With revPBE+D3, we obtain for a (010)-oriented Ge1 O4 Si1 surface (P2_1/c) (film 4.4 angstroms in thickness) an EA of 5.26 eV.